DFT results

Al-doped Σ7 (321)[-111] symmetric tilt grain boundary of fcc Cu, substituting for Cu, 1.05 solute atoms per nm²
functional: r2SCAN + Landauer transport
remark: this method missed its lab check on pure metals' clean boundaries; may not be converged
change in specific resistance relative to the clean grain boundary: -0.005 fΩ m²
ASR (area-specific resistance): 0.152 fΩ m²
1 − T̄ (T̄ = mean electron transmission probability): 14.8 %
G/A (Landauer): 0.9753 ×10¹⁵ S/m²

Cl solute at an asymmetric (10 -6 -4 1)/(8 -6 -2 -9) boundary (θ = 70°) in HCP Ru, lowest arrangement found, 1.99 solute atoms per nm²
functional: PBEsol + Landauer transport
remark: the same calculation in r2SCAN missed its lab check on pure metals' clean boundaries; the solute changed the boundary's structure
change in specific resistance relative to the clean grain boundary: 0.14 fΩ m²
ASR (area-specific resistance): 0.903 fΩ m²
mean electron reflectivity seen from the (10 -6 -4 1) grain: 56.0 %
mean electron reflectivity seen from the (8 -6 -2 -9) grain: 61.3 %
G/A (Landauer): 0.6496 ×10¹⁵ S/m²

carbon incorporated interstitially at the asymmetric Σ75 (3 -4 0)/(2 -11 10) interface between CsCl-type NiAl grains misoriented by 52.2°, site ranked 98 of 108 from the most stable by a learned potential, 0.81 solute atoms per nm²
functional: PBEsol + Landauer transport
remark: the same calculation in r2SCAN missed its lab check on pure metals' clean boundaries; may depend on the cell's size; may not be converged
change in specific resistance relative to the clean grain boundary: 0.121 fΩ m²
ASR (area-specific resistance): 0.810 fΩ m²
mean electron reflectivity seen from the (3 -4 0) grain: 45.4 %
mean electron reflectivity seen from the (2 -11 10) grain: 45.8 %
G/A (Landauer): 0.5627 ×10¹⁵ S/m²

fcc Ir Σ5 (310)[001] symmetric tilt grain boundary with W segregant, substituting for Ir, 1.07 solute atoms per nm²
functional: LAK + Landauer transport
remark: the same calculation in r2SCAN missed its lab check on pure metals' clean boundaries; may not be converged
change in specific resistance relative to the clean grain boundary: 0.046 fΩ m²
ASR (area-specific resistance): 0.865 fΩ m²
1 − T̄ (T̄ = mean electron transmission probability): 63.5 %
G/A (Landauer): 0.7342 ×10¹⁵ S/m²